Calculated properties

formula & symmetry & theory & calculated density [g/cm³] & average distance from each atom to its closest neighbor [Å] & unit cell dimension a [Å] & b lattice parameter [Å] & lattice constant c [Å] & β (conventional cell) [deg] \\
\hline
Sc3Ni2Si4 & C2/m & r2SCAN & 4.343 & 2.437 & 9.909 & 3.904 & 7.524 & 106.7 \\